DFT results

a substitutional H on an O site in amorphous indium yttrium oxide (In/Y = 5/1) was studied in HISS (remark: a learned potential made the glass; not checked against measurements), where its reaction energy per H for filling the vacancy with H from H2(g), standard deviation over sites (q = 0 empty, q = +1 filled, E_F at CBM) equals 0.41 eV and its reaction energy per H for filling the vacancy with H from H2(g), standard deviation over sites (q = +2 empty, q = +1 filled, E_F at CBM) equals 0.27 eV.